Calculated properties

compound, space group, system, method, result
α-aluminum(III) oxide, -, "pair made of H in an interstitial position and substitutional N on the O site (H_{i}–N_{O}), charge state +1, total spin 1/2, approximate point group C1", DD-PBE0 on HSE06 geometries, net spin magnetization summed over all Al sites 0.03 electrons; net spin magnetization summed over all H sites 0.03 electrons; net spin magnetization summed over all N sites 0.69 electrons; net spin magnetization summed over all O sites 0.25 electrons
wurtzite AlN, P63mc, "Ge on N's site, charge +2, spin 3/2, about C3v symmetry", PBEsol on HSE06 geometries, net spin magnetization summed over all Al sites 0.68 electrons; net spin magnetization summed over all Ge sites 1.30 electrons; net spin magnetization summed over all N sites 1.02 electrons